Calculated properties

At the LDA level, PbZnTe2 (space group R-3m) shows a lowest Γ-point phonon frequency excluding acoustic modes (imaginary reported as negative) of 54.55 cm-1.
At the PBEsol level, ordered PbS0.5Se0.5 (space group P2/m) ((010) in-plane biaxial strain of -1%) shows a lowest Γ-point phonon frequency excluding acoustic modes (imaginary reported as negative) of 31.89 cm-1.
At the PET-MAD-S 1.6 (machine-learned potential) level, 413 MAX phase Ti4AlN3 ((0001) in-plane biaxial strain of -2%) shows a lowest Γ-point phonon frequency excluding acoustic modes (imaginary reported as negative) of 69.70 cm-1.
At the MACE-MPA-0 (machine-learned potential) level, CuPt-ordered GaP0.5As0.5 ([0001] axis strained uniaxially by +1.5%) shows a lowest Γ-point phonon frequency excluding acoustic modes (imaginary reported as negative) of 75.50 cm-1.
At the PBEsol level, GaAlPAs (space group P3m1) ((0001) in-plane biaxial strain of -1%) shows a lowest Γ-point phonon frequency excluding acoustic modes (imaginary reported as negative) of 50.32 cm-1.
At the PET-OMat-S+D3(BJ) (machine-learned potential) level, MgI2 (space group R-3m) ((0001) in-plane biaxial strain of +3%) shows a lowest Γ-point phonon frequency excluding acoustic modes (imaginary reported as negative) of 62.13 cm-1.
According to PBE, Ge3Sb4 (space group Fd-3m) has a lowest Γ-point phonon frequency excluding acoustic modes (imaginary reported as negative) of -43.45 cm-1.
According to MACE-MPA-0 (machine-learned potential), Cd2InO (space group Cmcm) has a lowest Γ-point phonon frequency excluding acoustic modes (imaginary reported as negative) of 10.56 cm-1.
According to PET-OMat-S (machine-learned potential), FeMn3PtNi3 (space group P-4m2) has a lowest Γ-point phonon frequency excluding acoustic modes (imaginary reported as negative) of 98.83 cm-1.
At the PBE+D3(BJ)+SOC level, CsI (space group Fm-3m) (-3% biaxial strain in the (001) plane) shows a lowest Γ-point phonon frequency excluding acoustic modes (imaginary reported as negative) of 57.76 cm-1.
At the PBEsol level, KLiBi2O6 (space group R32) (cell parameters taken from KLiNb2O6) shows a lowest Γ-point phonon frequency excluding acoustic modes (imaginary reported as negative) of -209.0 cm-1.
According to PBEsol, SrSnO3 (space group R-3m) (cell parameters taken from SrTiO3) has a lowest Γ-point phonon frequency excluding acoustic modes (imaginary reported as negative) of 131.6 cm-1, a mean electronic dielectric constant ε_∞ of 3.958, a polarization-averaged long-wavelength refractive index of 1.989 and a signed birefringence (n_ε − n_ω) of 0.000.
According to PBEsol, ordered Hg0.5Zn0.5Te (space group P-4m2) ([110] axis strained uniaxially by -2.25%) has a lowest Γ-point phonon frequency excluding acoustic modes (imaginary reported as negative) of 29.88 cm-1.
At the PET-OMAD-S (machine-learned potential) level, HfW2Si6 (space group C222) shows a lowest Γ-point phonon frequency excluding acoustic modes (imaginary reported as negative) of 122.5 cm-1.
At the PET-OMat-S (machine-learned potential) level, Fe3Si (space group Pm-3m) shows a lowest Γ-point phonon frequency excluding acoustic modes (imaginary reported as negative) of 215.2 cm-1.
At the PBE level, MgZn2S2Se (space group P3m1) ((0001) in-plane biaxial strain of +3%, no out-of-plane cell relaxation) shows a lowest Γ-point phonon frequency excluding acoustic modes (imaginary reported as negative) of 53.57 cm-1, a mean electronic dielectric constant ε_∞ of 5.737 and a polarization-averaged long-wavelength refractive index of 2.395.